With optB86b-vdW, we obtain for LiThSb2 (I4/mmm) a computed band gap of 0.00 eV. With DFT-r2SCAN, we obtain for the (11-2) surface of LaAgTi2O6 (Pc) a surface energy of 1.13 J/m2. With DFT-r2SCAN, we obtain for Rh3Sn2Ge (P-62m) a density of 9.16 g/cm³, an energy above competing phases of 77 meV/atom, a cohesive energy of 4.91 eV/atom and a states at Fermi level of 0.27 per eV per atom. With DFT-r2SCAN, we obtain for Li5Al4(01-12) (P-3m1) a work function of 3.62 eV. Calculations on SiPF7(101) (P1) with r2SCAN+rVV10 yield a surface energy of 0.11 J/m2. With Boltzmann equation in PET-MAD, on a structure that the potential relaxed and DFT didn't, we obtain for CsTiWAsO8 (P3) (temperature: 300) a mean lattice thermal conductivity at 300 K by the Boltzmann equation in a learned potential of 0.93 W/(m K), a lattice thermal conductivity in its best direction at 300 K by the Boltzmann equation in a learned potential of 1.15 W/(m K), a lattice thermal conductivity in its worst direction at 300 K by the Boltzmann equation in a learned potential of 0.49 W/(m K), a ratio of the best direction's lattice thermal conductivity to the worst's at 300 K by the Boltzmann equation in a learned potential of 2.34, a mean lattice thermal conductivity with one isotope of each element at 300 K by the Boltzmann equation in a learned potential of 0.93 W/(m K) and a mean width of the phonons, as a share of their frequency, at 300 K by the Boltzmann equation in a learned potential of 5.73 %. With r2SCAN+rVV10, we obtain for TlP (P212121) a density of 7.41 g/cm³ and a cohesive energy of 2.90 eV/atom. With phonons at Γ and the response to a field (r2SCAN), we obtain for Au3InO6 (C2/m) a static permittivity, as AMSET was given it of 10.8 and a polar phonon's effective energy of 29 meV.